Ag₂BiCl₆In (R3) was studied in hybrid DFT (HSE06), where its theoretical lowest direct band-gap energy E_dir equals 3.775 eV.